First-principles data

## oxygen vacancy with incorporated nitrogen near the interface between amorphous Al$_{2}$O$_{3}$ and the amorphous InGaZnO$_{4}$ beneath it, distance from interface 1 into the amorphous InGaZnO$_{4}$: 1.5 Å
HISS results
remark: one site in one model; the passivant doesn't stay bonded at the defect; the defect moves or rebonds away from this site; its depth differs with its charge; the same calculation in HSE06 missed its lab check
transition level above valence band of amorphous InGaZnO4 (+4/+2): 2.09 eV

## V_O defect in the interface region of a-HfO$_{2}$ on a-InGaZnO$_{4}$, layer: amorphous InGaZnO$_{4}$, distance from interface 1: 1.4 Å, bonded atoms: 1 Ga + 2 Zn
HSE06 results
remark: one site in one model; a metastable level; the glass itself may hold the carrier; includes a wider rearrangement of the stack; the carrier is trapped on other atoms nearby; not converged with the cell's size; this method missed its lab check
transition level above valence band of amorphous InGaZnO4 (+1/0): 2.62 eV
transition level below conduction band of amorphous InGaZnO4 (+1/0): 0.00 eV
transition level above valence band of amorphous HfO2 (+1/0): 2.36 eV
transition level below conduction band of amorphous HfO2 (+1/0): 3.19 eV

## O-vacancy defect near the interface of an amorphous SiO$_{2}$ film on amorphous InGaZnO$_{4}$ (model #2), distance from interface 2 into the amorphous InGaZnO$_{4}$: 0.5 Å
r²SCAN results
remark: one site in one model; one charge is only metastable; the defect moves or rebonds away from this site; a lower structure may be missing; the same calculation in HSE06 missed its lab check
transition level above valence band of amorphous InGaZnO4 (+2/+1): 3.50 eV